DFT results

| formula | symmetry | theory | remark | result |
|---|---|---|---|---|
| PbRb2Se2O8 | #166 | HSE06 | - | cell parameter a 5.842 Å; lattice constant c 22.10 Å; mass density 5.065 g/cm³; mean nearest-neighbour (NN) spacing 1.890 Å |
| TiIn intermetallic | #123 | r²SCAN | doubtful: the cell's symmetry or starting geometry may have kept it from a lower structure | cell parameter a 3.585 Å; lattice constant c 2.981 Å |